Na2Ga3Sb3 (Pnma, orthorhombic)
functional: r2SCAN+rVV10
energy above hull: 0.0 meV/atom
cohesive energy: 2.82 eV/atom
density: 4.98 g/cm³
formation energy with spin-orbit coupling: -0.351 eV/atom

CuZn2IrO6 (P21/c, monoclinic)
functional: DFT (r2SCAN)
volume: 10 Å³ per atom

Sb3SeBr7 (P3m1, trigonal)
functional: r2SCAN+rVV10
computed least direct gap: 2.15 eV
computed band gap with spin-orbit coupling: 1.80 eV

C13H6HgN4OS2 (C2/c, monoclinic)
functional: r2SCAN+rVV10
electrons per atom (filled shells, Hg 5d): 9.9
band centre from the valence band top (filled shells, Hg 5d): -5.67 eV
electrons per atom (filled shells, C 2p): 2.6
band centre from the valence band top (filled shells, C 2p): -4.68 eV
electrons per atom (filled shells, O 2p): 4.5
band centre from the valence band top (filled shells, O 2p): -3.44 eV

BaTbNpO6 (P-31c, trigonal)
functional: DFT (r2SCAN)
hole mass (in the ab plane): 8.2 m_e
hole mass (along c): 2.8 m_e

anti-CdI2-type Ag2F
functional: DFT (r2SCAN)
field gradient Vzz (Ag): -4.79 ×10²¹ V/m²
field gradient's asymmetry (Ag): 0.00
field gradient Vzz (F): 5.54 ×10²¹ V/m²
field gradient's asymmetry (F): 0.00

Sr2SnTe2S2 (P21/m)
functional: r2SCAN+rVV10
volume: 30 Å³ per atom

ZrSn3 (Cmcm, orthorhombic)
functional: DFT (r2SCAN)
reflectance (450 nm): 59 %
reflectance (550 nm): 61 %
reflectance (633 nm): 62 %
reflectance (650 nm): 62 %

K2NpBr4Cl2 (C2/m)
functional: r2SCAN+rVV10
hole mass (at 17° from the normal to the bc plane): 11 m_e
hole mass (along b): 27 m_e
hole mass (at 17° from c): 34 m_e

TbCd3 (Cmcm, orthorhombic)
functional: DFT (r2SCAN)
mean Bader charge (Tb): 1.42 e
mean Bader charge (Cd): -0.47 e

CsNiRhBr6 (P312, trigonal)
functional: r2SCAN+U+rVV10
hole mass (in the ab plane): 18 m_e
hole mass (along c): 14 m_e

ZrS (P4/nmm, tetragonal)
functional: DFT (r2SCAN)
permittivity at 633 nm (ε1): -6.2
permittivity at 633 nm (ε2): 13

HfSnO3 (R-3, rhombohedral)
functional: r2SCAN+rVV10
elastic constant (C15): -3.8 GPa

Sr5Pd2Ga (I4/mcm, tetragonal)
functional: DFT (r2SCAN)
field gradient Vzz (Pd): -7.05 ×10²¹ V/m²
field gradient's asymmetry (Pd): 0.10
quadrupole coupling size (Pd): 112 MHz
highest NQR line (Pd): 33.7 MHz
field gradient Vzz (Ga): -0.08 ×10²¹ V/m²
field gradient's asymmetry (Ga): 0.00

Ba3Ca2Au4 (C2/m, monoclinic)
functional: DFT (r2SCAN)
states at the Fermi level per eV per atom of its element (Ba 5d): 1.12
states at the Fermi level per eV per atom of its element (Ca 3d): 0.53
states at the Fermi level per eV per atom of its element (Au 5d): 0.045

HgInUBr6 (P-31c, trigonal)
functional: r2SCAN+U
energy above hull: 195 meV/atom
density: 4.47 g/cm³